Calculated properties

With HSE06 + transition-state theory with r2SCAN prefactors, we obtain for an O vacancy in amorphous InGaZnO4 (cooled at 3 K/ps) (168-atom sample no. 7) (remark: a learned potential made the glass; not checked against measurements) a log10 of the defect's diffusivity in cm²/s (at 100 °C, Fermi level at the conduction band minimum, with trapping at charge 0) of -23.4, a log10 of the defect's diffusivity in cm²/s (at 200 °C, Fermi level at the conduction band minimum, with trapping at charge 0) of -18.6, a log10 of the defect's diffusivity in cm²/s (at 300 °C, Fermi level at the conduction band minimum, with trapping at charge 0) of -15.5 and a log10 of the defect's diffusivity in cm²/s (at 400 °C, Fermi level at the conduction band minimum, with trapping at charge 0) of -13.3.